1. TiCu$_{2}$ in No. 63: WC density of states within about 0.2 eV of the Fermi energy 0.570 states/eV per atom
2. Ag2CuSn in Pmn21: PBEsol density of states within about 0.2 eV of the Fermi energy 0.256 states/eV per atom
3. scandium(III) oxide, (0001)-oriented film, thickness ≈ 7 Å, Se substituted for the outermost O: PBEsol density of states within about 0.2 eV of the Fermi energy 0.658 states/eV per atom
4. MgZnGa4O8 in F-43m: PBEsol mean atomic volume 10.4 Å3/atom
5. AuGa in Pnma, (001) surface, 12.9 Å film: PBE surface energy γ 0.79 J m⁻²
6. alpha-titanium, neutral interstitial oxygen atom (O$_\text{i}$), relative to the pure elements, supercell of 36 atoms: r2SCAN defect formation energy -6.11 eV
7. CaMg2Bi2 in P-3m1, (0001) surface, 15.2 Å film: PBE calculated minimum vertical band gap 0.476 eV
8. hexagonal close-packed aluminum, (10$\bar{1}$0)-oriented surface, 9.9 Å slab: MS2 density of states within about 0.4 eV of the Fermi energy 0.459 states/eV per atom
9. NiCu in No. 187, copper-site cobalt (CoCu), doped with 8.33% cobalt: LDA (remark: doubtful) largest local spin magnetic moment μ$_{spin}$ 1.621 Bohr magnetons
10. ZrPtS$_{2}$Se$_{2}$ in No. 6, two-dimensional crystal, N = 2 layers: rev-vdW-DF2 (remark: doubtful) conduction band minimum below the vacuum level 4.97 eV
11. PbSiGe$_{2}$ in No. 31, (010)-oriented surface, 8.5 Å slab: PBEsol calculated E$_{gap}$ 0.00 eV
12. monoclinic gallium(II) telluride in No. 12, neutral tellurium vacancy (VTe) (site 3 of 3), 36-atom simulation cell: HSE06@PBE calculated widest gap in the density of states around E$_{F}$ 0.894 eV, calculated E$_{LUMO}$ − E$_{HOMO}$ 0.894 eV [experiment: undoped GaTe (C2/m): band gap 1.66 eV (298 K)]
13. SnGeSi10 in Pm: r2SCAN E$_{form}$ 0.05 eV/atom
14. vanadium dioxide(R): LDA density of states within about 0.2 eV of the Fermi energy 0.619 states/eV per atom, spin polarization near E$_{F}$ 44.98 %, largest local spin magnetic moment μ$_{spin}$ 0.799 Bohr magnetons
15. Li$_{6}$Cl$_{4}$IBr in No. 65: PBEsol+D3(BJ) E$_{form}$ -1.84 eV/atom
16. zinc-blende AlP in F-43m, (110) surface, 3.9 Å film: PBEsol average nearest-neighbor distance 2.291 Å, geometric slab thickness excluding atomic radii 2.302 Å, minimum nearest-neighbour distance 2.291 Å
17. Sn$_{3}$S$_{4}$Se$_{2}$, sulfur-site phosphorus (PS) (site 2 of 4) in a sheet, 1 of 12 replaced: PET-OMat-S (machine-learned potential) ΔE$_{sub}$ 1.70 eV
18. Al5Ga3Te3Se3S2 in Pm: PET-OMAD-S+D3(BJ) (machine-learned potential) E$_{form}$ -0.49 eV/atom
19. Y$_{2}$Pt$_{2}$BiSb in No. 160, (11$\bar{2}$0)-oriented surface, 9.4 Å slab: PBE surface energy γ 1.04 J m⁻²
20. Ag$_{4}$Bi$_{4}$Se$_{7}$S in No. 160: PBEsol E$_{form}$ -0.26 eV/atom
21. Pb$_{3}$ZrTiSnO$_{9}$ in No. 6: LDA mean atomic volume 13.1 Å3/atom
22. HfTiSi$_{4}$ in No. 38, (010)-oriented surface, 7.2 Å slab: PBE electron work function 4.51 eV
23. aluminum monoxycarbide in No. 187, (11$\bar{2}$0)-oriented surface, 3.5 Å slab: HSE06@PBE calculated E$_{gap}$ 3.14 eV
24. ThCr2Si2-type BaRh$_{2}$As$_{2}$, (101)-oriented surface, 11.5 Å slab: PBEsol surface energy γ 0.93 J m⁻²
25. ZrSn3Si4S2O14 in Pm: LDA effective mass of electrons 0.37 m0
26. aluminium selenide in No. 146, selenium-site arsenic (AsSe) (site 2 of 4), 1 of 24 replaced: HSE06+D3(BJ) calculated widest gap in the density of states around E$_{F}$ 1.819 eV, calculated E$_{LUMO}$ − E$_{HOMO}$ 0.250 eV, net spin magnetisation per cell 1 Bohr magnetons, largest local spin magnetic moment μ$_{spin}$ 0.091 Bohr magnetons [experiment: undoped Al2Se3 (defect wurtzite, P63mc): band gap 3.1 eV (300 K)]
27. W$_{2}$S$_{3}$Se in No. 8, two-dimensional crystal, 1 ML: HSE06@PBE (remark: doubtful) conduction band minimum below the vacuum level 3.17 eV
28. SC16 gallium(III) arsenide, (110)-oriented surface, 4.9 Å slab: r2SCAN (remark: doubtful: the cells may differ in a second way, such as a distortion that only some of them made, so their differences needn't come from the stated change) conduction band minimum below the vacuum level 4.31 eV [experiment: GaAs (F-43m): electron affinity 4.07 eV (single crystal, (110) face, photoelectric threshold minus gap)]
29. Pt2GeSi in P21/m, (010) surface, 5.5 Å film: PBE surface energy γ 1.23 J m⁻²
30. Cd$_{2}$SSe in No. 156: PBE isotropic shear modulus μ (Hill approximation) 15.81 GPa, Hill Young's modulus E$_{H}$ 42.79 GPa, elastic modulus C$_{11}$ 70.79 GPa, elastic modulus C$_{12}$ 40.12 GPa, elastic modulus C$_{13}$ 33.65 GPa, elastic modulus C$_{33}$ 79.79 GPa
31. CaCl2-type calcium bromide, (001)-oriented surface, 8.6 Å slab: optB86b-vdW calculated E$_{gap}$ 4.37 eV
32. ZrNbN2 in Pmma, neutral N vacancy (next to 2 Nb and 4 Zr), 32-atom cell, from the pure elements: PET-OMAD-S (machine-learned potential) defect formation energy 2.97 eV